Calculated properties

According to r²SCAN+rVV10, germanium-doped ZrO₂, monoclinic P21/c polymorph, 6.25% cation-site doping (clamped to the polar phase's (111) plane at +2% biaxial strain, in its own lowest orientation, one quasi-random Zr30Ge2O64 cell) (remark: not checked against measurements) has an average clamped static dielectric constant of 21.1, a clamped out-of-plane static dielectric constant, long axis tilted ~55° and 2-fold axis ~55° from the film normal, the normal lying within the obtuse angle of 21.6, an average high-frequency dielectric constant ε∞ of 5.00, a minimum principal static dielectric constant (clamped, constant strain) of 17.7, an intermediate principal value of the clamped static dielectric tensor of 22.3 and a maximum principal static dielectric constant, strain-clamped of 23.4. At the DFT (r2SCAN) level, aluminum- and scandium-doped Pca2_1 Hf₀.₅Zr₀.₅O₂ with the two dopants on 6.25% and 6.25% of the cation sites respectively and 3.12% of the O sites vacant for charge compensation (stress-free, one quasi-random Hf14Zr14Al2Sc2O62 cell) (remark: a more distorted form of the stress-free polar phase is lower) shows an average clamped static dielectric constant of 26.5, a static dielectric constant for E ∥ a (long axis), clamped cell of 20.9, an ε22^S (static) of 26.4 and a static dielectric constant along the polar c axis at fixed strain of 32.3. According to hybrid DFT (HSE06), tetragonal (P42/nmc) ZrO2 with Lu on 12.5% of the cation sites and Nb on 12.5% of the cation sites (stress-free, one quasi-random Zr24Lu4Nb4O64 cell) (remark: the same calculation in r2SCAN+rVV10 missed its lab check) has an average clamped static dielectric constant of 37.0, a minimum principal static dielectric constant (clamped, constant strain) of 22.1, an intermediate principal value of the clamped static dielectric tensor of 43.6 and a maximum principal static dielectric constant, strain-clamped of 45.2. According to r²SCAN+rVV10, monoclinic (P21/c) Hf0.5Zr0.5O2 with Ga on 6.25% of the cation sites and compensating vacancies on 1.56% of the O sites (clamped to the polar phase's (001) plane at 0% biaxial strain, in its own lowest orientation, one quasi-random Hf15Zr15Ga2O63 cell) (remark: not checked against measurements) has an average clamped static dielectric constant of 18.5, a clamped out-of-plane static dielectric constant with the long axis normal to the film and the 2-fold axis in-plane of 15.9, an average high-frequency dielectric constant ε∞ of 4.70, a minimum principal static dielectric constant (clamped, constant strain) of 15.5, an intermediate principal value of the clamped static dielectric tensor of 19.8 and a maximum principal static dielectric constant, strain-clamped of 20.3. At the r²SCAN+rVV10 with PBEsol's Born charges and ε∞ level, a (100) superlattice of rutile TiO2 and ZrO2 (2 and 1 cation planes in turn, stress-free, space group Pnn2, the ideal rutile cell's axes, single domain at 0 K and fixed strain) (remark: this method missed its lab check; the rutile cell can't hold a distortion that may lower it; the cell is polar, so this may be a frozen ferroelectric's response; undoped rutile TiO2 comes out much too soft) shows an average static permittivity ⟨εs⟩ of 61.8, an out-of-plane static dielectric constant of 59.0, a static relative permittivity along the a axis of 59.0, a static dielectric tensor component εbb of 65.9 and a c-axis static dielectric constant of 60.5. According to DFT (r2SCAN), monoclinic (P21/c) ZrO2 with N on 1.56% of the anion sites and F on 1.56% of the anion sites (stress-free, Zr32O62NF cell) has an average clamped static dielectric constant of 19.9, a minimum principal static dielectric constant (clamped, constant strain) of 16.6, an intermediate principal value of the clamped static dielectric tensor of 20.9 and a maximum principal static dielectric constant, strain-clamped of 22.3. According to DFT (LDA), monoclinic (P21/c) HfO2 with Sr on 3.12% of the cation sites and compensating vacancies on 1.56% of the O sites (clamped to the polar phase's (111) plane at 0% biaxial strain, in its own lowest orientation, one quasi-random Hf31SrO63 cell) (remark: not checked against measurements; the monoclinic phase is strongly distorted) has an average clamped static dielectric constant of 24.3, a static permittivity normal to the film at fixed strain, with its long axis at about 55° to the film's normal, its twofold axis at about 55° to the film's normal and the normal within its acute angle of 20.5, an average high-frequency dielectric constant ε∞ of 4.91, a minimum principal static dielectric constant (clamped, constant strain) of 15.9, an intermediate principal value of the clamped static dielectric tensor of 21.8 and a maximum principal static dielectric constant, strain-clamped of 35.2. At the r²SCAN+rVV10 with PBEsol's Born charges and ε∞ level, TiO₂:La,H (rutile, 1 La_Ti + 1 H_i in 16 f.u.) (lowest arrangement found, stress-free, space group P1, the ideal rutile cell's axes a ≤ b, single domain at 0 K and fixed strain) (remark: this method missed its lab check; the rutile cell is partly reconstructed; the rutile cell can't hold a distortion that may lower it; the cell is polar, so this may be a frozen ferroelectric's response; undoped rutile TiO2 comes out much too soft) shows an average static permittivity ⟨εs⟩ of 171, a static relative permittivity along the a axis of 129, a static dielectric tensor component εbb of 163 and a c-axis static dielectric constant of 223. According to r²SCAN+rVV10, tetragonal (P42/nmc) HfO2 with Sn on 18.8% of the cation sites (stress-free, one quasi-random Hf26Sn6O64 cell) (remark: this method missed its lab check; the tetragonal cell is distorted, and is tetragonal only on average) has an average clamped static dielectric constant of 53.4, a minimum principal static dielectric constant (clamped, constant strain) of 16.3, an intermediate principal value of the clamped static dielectric tensor of 50.3 and a maximum principal static dielectric constant, strain-clamped of 93.6. At the DFT (r2SCAN) level, Pca2₁ Hf₀.₅Zr₀.₅O₂ with 12.5% Ga on cation sites, compensated by vacancies on 3.12% of O sites ((001) film at 0% biaxial strain, one quasi-random Hf14Zr14Ga4O62 cell) (remark: not checked against measurements; the polar phase is strongly distorted) shows an average clamped static dielectric constant of 24.2, a film k value (static, out-of-plane, fixed strain) of 27.5, an average high-frequency dielectric constant ε∞ of 4.70, a static dielectric constant for E ∥ a (long axis), clamped cell of 20.0, an ε22^S (static) of 25.2 and a static dielectric constant along the polar c axis at fixed strain of 27.5. According to DFT (r2SCAN), P42/nmc-phase Hf₀.₅Zr₀.₅O₂ with 3.12% O-site vacancies left uncompensated (clamped to the polar phase's (001) plane at 0% biaxial strain, in its own lowest orientation, one quasi-random Hf16Zr16O62 cell) (remark: the same calculation in r2SCAN+rVV10 missed its lab check) has an average clamped static dielectric constant of 81.3, a static permittivity normal to the film at fixed strain, with its fourfold axis in the film's plane of 115.7, a minimum principal static dielectric constant (clamped, constant strain) of 17.9, an intermediate principal value of the clamped static dielectric tensor of 110.2 and a maximum principal static dielectric constant, strain-clamped of 115.8. According to r²SCAN+rVV10, monoclinic P21/c Hf₀.₅Zr₀.₅O₂ with 6.25% La substitution on the cation sublattice and, on the O sublattice, 1.56% charge-compensating plus 3.12% uncompensated vacancies (stress-free, one quasi-random Hf15Zr15La2O61 cell) (remark: not checked against measurements) has an average clamped static dielectric constant of 19.8, an average high-frequency dielectric constant ε∞ of 5.31, a minimum principal static dielectric constant (clamped, constant strain) of 16.4, an intermediate principal value of the clamped static dielectric tensor of 20.4 and a maximum principal static dielectric constant, strain-clamped of 22.5. According to DFT (LDA), polar orthorhombic (Pca21) Hf0.5Zr0.5O2 with Al on 3.12% of the cation sites and Ta on 3.12% of the cation sites (stress-free, one quasi-random Hf15Zr15AlTaO64 cell) has an average clamped static dielectric constant of 23.1, a static dielectric constant for E ∥ a (long axis), clamped cell of 20.1, an ε22^S (static) of 25.3 and a static dielectric constant along the polar c axis at fixed strain of 23.8. According to DFT (PBEsol), a (111)-oriented rock-salt MgO/BeO superlattice (5 and 1 cation planes in turn, stress-free, space group C2/m, pseudocubic axes a ≤ b ≤ c, single domain at 0 K and fixed strain) (remark: not checked against measurements; r2SCAN+rVV10 misses the rise in permittivity seen in real (Be,Mg)O films) has an average static permittivity ⟨εs⟩ of 10.2, an out-of-plane static dielectric constant of 9.28, a static relative permittivity along the a axis of 9.48, a static dielectric tensor component εbb of 9.62 and a c-axis static dielectric constant of 11.4. At the DFT (r2SCAN) level, tetragonal (P42/nmc) HfO2 with Ga on 12.5% of the cation sites and Nb on 12.5% of the cation sites (stress-free, one quasi-random Hf24Ga4Nb4O64 cell) (remark: the same calculation in r2SCAN+rVV10 missed its lab check; the tetragonal cell is distorted, and is tetragonal only on average; the cell is held, and may deform if free; linear only in small fields) shows an average clamped static dielectric constant of 40.3, a minimum principal static dielectric constant (clamped, constant strain) of 17.9, an intermediate principal value of the clamped static dielectric tensor of 47.8 and a maximum principal static dielectric constant, strain-clamped of 55.2. At the DFT (PBEsol) level, Hf-substituted perovskite SrTiO₃ (7 Hf on Ti sites per 8 formula units) (one quasi-random cell, stress-free, space group P-1, pseudocubic axes a ≤ b ≤ c, single domain at 0 K and fixed strain) (remark: the same calculation in r2SCAN+rVV10 missed its lab check; omits the quantum motion that keeps real SrTiO3 non-polar) shows an average static permittivity ⟨εs⟩ of 50.1, a static relative permittivity along the a axis of 50.7, a static dielectric tensor component εbb of 52.2 and a c-axis static dielectric constant of 47.4. According to r²SCAN+rVV10, Si-substituted Pca2₁ HfO₂, 6.25% of cation sites ((001) film at -1% biaxial strain, one quasi-random Hf30Si2O64 cell) (remark: not checked against measurements) has an average clamped static dielectric constant of 23.0, a film k value (static, out-of-plane, fixed strain) of 25.7, an average high-frequency dielectric constant ε∞ of 4.65, a static dielectric constant for E ∥ a (long axis), clamped cell of 18.2, an ε22^S (static) of 25.3 and a static dielectric constant along the polar c axis at fixed strain of 25.7. According to DFT (r2SCAN), P42/nmc tetragonal HfO₂, Ba on 3.12% of cation sites, compensating O vacancies on 1.56% of O sites (stress-free, one quasi-random Hf31BaO63 cell) (remark: the same calculation in r2SCAN+rVV10 missed its lab check; the tetragonal cell is distorted, and is tetragonal only on average) has an average clamped static dielectric constant of 35.2, a minimum principal static dielectric constant (clamped, constant strain) of 27.3, an intermediate principal value of the clamped static dielectric tensor of 32.9 and a maximum principal static dielectric constant, strain-clamped of 45.6. According to r²SCAN+rVV10, cation-codoped polar orthorhombic ZrO₂ containing Mg (3.12% of cation sites) and Ta (6.25% of cation sites) (stress-free, one quasi-random Zr29Ta2MgO64 cell) has an average clamped static dielectric constant of 25.3, a static dielectric constant for E ∥ a (long axis), clamped cell of 21.6, an ε22^S (static) of 27.3 and a static dielectric constant along the polar c axis at fixed strain of 27.0. At the r²SCAN+rVV10 with PBEsol's Born charges and ε∞ level, a rutile cell of 8 TiO₂ formula units in which 1 La and 1 Sb occupy Ti sites (lowest arrangement found, stress-free, space group C2, the ideal rutile cell's axes a ≤ b, single domain at 0 K and fixed strain) (remark: this method missed its lab check; the rutile cell is partly reconstructed; functionals give different forms of the rutile cell; the cell is polar, so this may be a frozen ferroelectric's response; undoped rutile TiO2 comes out much too soft) shows an average static permittivity ⟨εs⟩ of 37.3, a static relative permittivity along the a axis of 30.3, a static dielectric tensor component εbb of 30.3 and a c-axis static dielectric constant of 51.5. According to DFT (LDA), P42/nmc tetragonal HfO₂, Al on 6.25% of cation sites, compensating O vacancies on 1.56% of O sites (clamped to the polar phase's (001) plane at -3% biaxial strain, in its own lowest orientation, one quasi-random Hf30Al2O63 cell) (remark: the same calculation in r2SCAN+rVV10 missed its lab check; the tetragonal cell is distorted, and is tetragonal only on average) has an average clamped static dielectric constant of 25.7, a static relative permittivity perpendicular to the film (constant strain, fourfold axis normal to the film) of 20.3, a minimum principal static dielectric constant (clamped, constant strain) of 19.6, an intermediate principal value of the clamped static dielectric tensor of 27.8 and a maximum principal static dielectric constant, strain-clamped of 29.8. At the r²SCAN+rVV10 with PBEsol's Born charges and ε∞ level, silicon-alloyed rutile TiO₂ containing 1 Si in place of Ti per 8 formula units ((110) film clamped to the lattice of IrO2, space group Cm, the ideal rutile cell's axes a ≤ b, single domain at 0 K and fixed strain) (remark: this method missed its lab check; for one orientation of the dopants; the cell is polar, so this may be a frozen ferroelectric's response; undoped rutile TiO2 comes out much too soft) shows an average static permittivity ⟨εs⟩ of 56.8, a through-thickness static relative permittivity of 62.0, a static relative permittivity along the a axis of 62.3, a static dielectric tensor component εbb of 62.3 and a c-axis static dielectric constant of 45.9. According to DFT (LDA), monoclinic (P21/c) ZrO2 with Y on 12.5% of the cation sites and compensating vacancies on 3.12% of the O sites, with the dopants filling adjacent cation planes in turn, normal to the polar phase's a axis (stress-free, Zr28Y4O62 cell) has an average clamped static dielectric constant of 18.7, an average high-frequency dielectric constant ε∞ of 5.10, a minimum principal static dielectric constant (clamped, constant strain) of 15.8, an intermediate principal value of the clamped static dielectric tensor of 19.5 and a maximum principal static dielectric constant, strain-clamped of 20.9. At the DFT (r2SCAN) level, carbon-doped ZrO₂, monoclinic P21/c polymorph, 3.12% cation-site doping (stress-free, one quasi-random Zr31CO64 cell) shows an average clamped static dielectric constant of 19.3, a minimum principal static dielectric constant (clamped, constant strain) of 16.6, an intermediate principal value of the clamped static dielectric tensor of 20.2 and a maximum principal static dielectric constant, strain-clamped of 21.2. According to DFT (r2SCAN), polar o-phase (Pca21) ZrO₂ containing uncompensated O vacancies at a site concentration of 1.56% ((001) film at +2% biaxial strain, Zr32O63 cell) (remark: not checked against measurements) has an average clamped static dielectric constant of 28.4, a film k value (static, out-of-plane, fixed strain) of 29.8, an average high-frequency dielectric constant ε∞ of 5.25, a static dielectric constant for E ∥ a (long axis), clamped cell of 23.0, an ε22^S (static) of 32.5 and a static dielectric constant along the polar c axis at fixed strain of 29.8. According to DFT (LDA), Mg-doped m-Hf₀.₅Zr₀.₅O₂ (P21/c), 3.12 cat% Mg, with 1.56% compensating O vacancies (clamped to the polar phase's (111) plane at 0% biaxial strain, in its own lowest orientation, one quasi-random Zr16Hf15MgO63 cell) (remark: not checked against measurements; the monoclinic phase is strongly distorted) has an average clamped static dielectric constant of 26.2, a static permittivity normal to the film at fixed strain, with its long axis at about 55° to the film's normal, its twofold axis at about 55° to the film's normal and the normal within its acute angle of 23.0, an average high-frequency dielectric constant ε∞ of 5.07, a minimum principal static dielectric constant (clamped, constant strain) of 17.0, an intermediate principal value of the clamped static dielectric tensor of 23.0 and a maximum principal static dielectric constant, strain-clamped of 38.7. According to DFT (LDA), tetragonal (P42/nmc) ZrO2 with Zn on 3.12% of the cation sites and compensating vacancies on 1.56% of the O sites (clamped to the polar phase's (001) plane at 0% biaxial strain, in its own lowest orientation, one quasi-random Zr31ZnO63 cell) (remark: the same calculation in r2SCAN+rVV10 missed its lab check) has an average clamped static dielectric constant of 43.3, a static permittivity normal to the film at fixed strain, with its fourfold axis in the film's plane of 55.2, a minimum principal static dielectric constant (clamped, constant strain) of 20.1, an intermediate principal value of the clamped static dielectric tensor of 54.3 and a maximum principal static dielectric constant, strain-clamped of 55.6. At the r²SCAN+rVV10 with PBEsol's Born charges and ε∞ level, perovskite-type CaTiO₃ ((111) film clamped to the lattice of SrRuO3, space group Pc, pseudocubic axes a ≤ b ≤ c, single domain at 0 K and fixed strain) (remark: this method missed its lab check; the cell is polar, so this may be a frozen ferroelectric's response; r2SCAN+rVV10 overestimates undoped CaTiO3's permittivity) shows an average static permittivity ⟨εs⟩ of 167, a through-thickness static relative permittivity of 155, a static relative permittivity along the a axis of 213, a static dielectric tensor component εbb of 213 and a c-axis static dielectric constant of 73.1. According to r²SCAN+rVV10, monoclinic (P21/c) HfO2 with Yb on 12.5% of the cation sites and compensating vacancies on 3.12% of the O sites (stress-free, one quasi-random Hf28Yb4O62 cell) has an average clamped static dielectric constant of 16.4, a minimum principal static dielectric constant (clamped, constant strain) of 14.0, an intermediate principal value of the clamped static dielectric tensor of 17.0 and a maximum principal static dielectric constant, strain-clamped of 18.4. At the r²SCAN+rVV10 with PBEsol's Born charges and ε∞ level, RP-structured Sr₃Ti₂O₇ ((001) film clamped to the lattice of SrMoO3, space group Fmm2, the ideal Ruddlesden-Popper cell's axes a ≤ b, single domain at 0 K and fixed strain) (remark: this method missed its lab check; functionals give different space groups; the cell is polar, so this may be a frozen ferroelectric's response) shows an average static permittivity ⟨εs⟩ of 119, a through-thickness static relative permittivity of 24.0, a static relative permittivity along the a axis of 167, a static dielectric tensor component εbb of 167 and a c-axis static dielectric constant of 24.0. At the DFT (r2SCAN) level, cation-codoped polar orthorhombic Hf₀.₅Zr₀.₅O₂ containing Ga (3.12% of cation sites) and Ta (3.12% of cation sites) (stress-free, one quasi-random Hf15Zr15GaTaO64 cell) shows an average clamped static dielectric constant of 24.3, a static dielectric constant for E ∥ a (long axis), clamped cell of 20.6, an ε22^S (static) of 26.5 and a static dielectric constant along the polar c axis at fixed strain of 25.6. At the DFT (PBEsol) level, Ca-doped m-Hf₀.₅Zr₀.₅O₂ (P21/c), 3.12 cat% Ca, with 1.56% compensating O vacancies (clamped to the polar phase's (111) plane at +2% biaxial strain, in its own lowest orientation, one quasi-random Zr16Hf15CaO63 cell) (remark: not checked against measurements) shows an average clamped static dielectric constant of 20.4, a clamped out-of-plane static dielectric constant, long axis tilted ~55° and 2-fold axis ~55° from the film normal, the normal lying within the obtuse angle of 21.3, an average high-frequency dielectric constant ε∞ of 5.23, a minimum principal static dielectric constant (clamped, constant strain) of 17.1, an intermediate principal value of the clamped static dielectric tensor of 21.8 and a maximum principal static dielectric constant, strain-clamped of 22.4.